1. ZnRu$_5$Y$_2$B$_2$ (P4/mbm): r2SCAN meta-GGA formation energy -0.4 eV per atom
2. Ga$_3$Y$_3$Si (Imm2): r2SCAN meta-GGA formation energy -0.8 eV per atom
3. AgRhF4 (Cmmm): r2SCAN meta-GGA formation energy -1.6 eV per atom
4. Ba4Au2In (Cmmm): r2SCAN meta-GGA formation energy -0.6 eV per atom
5. GaRh$_6$Ti (P4/mmm): r2SCAN meta-GGA formation energy -0.5 eV per atom
6. Zn$_2$Au$_5$Mg (Fmm2): r2SCAN meta-GGA formation energy -0.3 eV per atom
7. La2Fe25P12 (Pbam): r2SCAN meta-GGA formation energy -0.4 eV per atom
8. V$_2$YTbO$_8$ (I-4m2): r2SCAN meta-GGA formation energy -3.3 eV per atom
9. CaCu3Al2 (P6/mmm): r2SCAN meta-GGA formation energy -0.3 eV per atom
10. SnTbNaCl$_6$ (P-31c): r2SCAN+rVV10 formation energy -2.1 eV per atom
11. Cl6GeRbSc (P312, trigonal): r2SCAN+rVV10 formation energy -1.9 eV per atom
12. GaIr$_2$B$_2$ (I4/mmm): r2SCAN meta-GGA formation energy -0.3 eV per atom
13. Pd2AuIn4 (R-3m): r2SCAN meta-GGA formation energy -0.4 eV per atom
14. KAlN$_4$H$_8$ (C222$_1$): r2SCAN meta-GGA formation energy -0.6 eV per atom
15. Ba6ThO8 (Fm-3m): r2SCAN meta-GGA formation energy -3.0 eV per atom
16. BiAgS$_2$ (R-3m): r2SCAN+rVV10 formation energy -0.2 eV per atom; vs experiment: BiAgS2 (phase not stated): formation enthalpy -118.6 kJ/mol (298 K, EMF)
17. Ti$_5$S$_8$ (Pm): r2SCAN+rVV10 formation energy -1.6 eV per atom
18. NpHgTl$_2$Cl$_8$ (P2/m): r2SCAN+U formation energy -1.5 eV per atom
19. CuThSb (P-6m2): r2SCAN meta-GGA formation energy -0.7 eV per atom
20. AgFeOSe (P4/nmm): r2SCAN meta-GGA formation energy -0.8 eV per atom
21. Zn$_5$Au$_4$Y$_2$ (Fmmm): r2SCAN meta-GGA formation energy -0.5 eV per atom
22. AuAc$_4$I$_5$ (C2/m): r2SCAN+rVV10 formation energy -1.4 eV per atom
23. Y4Ag2GaAl (R-3m): r2SCAN meta-GGA formation energy -0.5 eV per atom
24. PdAgAs$_2$O$_7$ (C2): r2SCAN meta-GGA formation energy -0.9 eV per atom
25. V2RhC (R-3m): r2SCAN meta-GGA formation energy -0.5 eV per atom
26. MoRu7 (P-6m2): r2SCAN meta-GGA formation energy 0.0 eV per atom
27. IrInFeO$_6$ (P-31c): r2SCAN+U formation energy -1.2 eV per atom
28. Pt$_6$Ni$_5$ (P2/m): r2SCAN meta-GGA formation energy 0.0 eV per atom
29. ZnPt$_3$Mg$_4$ (I4/mmm): r2SCAN meta-GGA formation energy -0.7 eV per atom
30. V$_4$LaSr$_3$O$_{12}$ (I4/m): r2SCAN+U formation energy -3.0 eV per atom
31. Rb2NaAlH6 (Fm-3m): r2SCAN meta-GGA formation energy -0.3 eV per atom
32. VIn$_2$F$_4$ (Pbam): r2SCAN+U formation energy -2.3 eV per atom